r2SCAN on r2SCAN+rVV10 geometries run on Pca2_1 HfO2 (101) slab in vacuum (8 cation layers), polarization along c, 2 OH⁻ adsorbed on the positive surface and 2 H⁺ on the negative surface per 36 Å² cell (remark: not checked against measurements; includes the effect of the field from its faces' net charge; the bare film is only metastable) finished: ΔE_rxn per pair of charges added to the faces (clean-slab reference, H2O consumed, exothermic if negative) = -2.262 eV
r2SCAN on r2SCAN+rVV10 geometries run on Pca2_1 Hf0.5Zr0.5O2 (011) slab in vacuum (12 cation layers), spontaneous polarization along c, Hf/Zr/Hf/Zr plane sequence, 3 H2O/37 Å² adsorbed on each face, 1 H⁺/37 Å² shifted from the + face to the − face (remark: not checked against measurements; the bare film is only metastable) finished: energy change per cell on H2O uptake, relative to the bare film (negative if favourable) = -10.174 eV
r2SCAN+rVV10 run on a free-standing (101) film of 12 cation layers cut from polar orthorhombic (Pca21) ZrO2, polar axis c, with 1 × (F⁻ added on the positive face and O replaced by F on the negative face) per 37 Å² cell (remark: not checked against measurements; rough, as the bare film leaves this phase) finished: reaction energy ΔE_r of the bare film with HF, releasing H2O, per pair of charges placed on the faces (negative if exothermic) = -3.222 eV